triclinic PbSn(BF4)F3 in #1 by DFT (r2SCAN) -> magnetic moment per atom 0.00 μB/atom
B2 MgTl by linear response in PBEsol, with spin-orbit coupling -> EPC constant λ calculated with SOC 0.77
rhombohedral La3GaN in #167 by DFT (PBEsol) -> volume per atom 24.9 A^3/atom
orthorhombic Rb2S2 in #71 by DD-r2SCANH with spin-orbit coupling -> offset of the lowest direct gap above the band gap computed with DD-r²SCANH 0.22 eV